| crystal | symmetry | case | method | result |
|---|---|---|---|---|
| YbPdAl<sub>2</sub> | Cmcm, no. 63 | - | DFT-r2SCAN | calculated density 7.29 g/cc; decomposition energy ΔE<sub>d</sub> (compound minus competing phases) 1 meV atom⁻¹; cohesive energy of the solid 4.09 eV/atom; D(E<sub>F</sub>) 0.82 per eV per atom |
| Hf<sub>4</sub>Ni<sub>3</sub>Au | Amm2, no. 38 | temperature: 1600 | PET-MAD | average linear CTE (300–1600 K, MD with a universal MLIP) 10.1 10⁻⁶/K; axial CTE anisotropy α<sub>max</sub> − α<sub>min</sub> (300–1600 K, universal MLIP MD) 7.2 10⁻⁶/K |
| MoP<sub>2</sub>O<sub>7</sub> | P2<sub>1</sub>, no. 4 | - | DFT-r2SCAN | largest atom-resolved magnetic moment 1.07 μB; magnetization 0.17 T; min(E<sub>non</sub>-FM) − E<sub>FM</sub> 2 meV per magnetic atom |
| Na<sub>2</sub>O | P-62m, no. 189 | - | DFT-r2SCAN | calculated E<sub>gap</sub> 2.51 eV |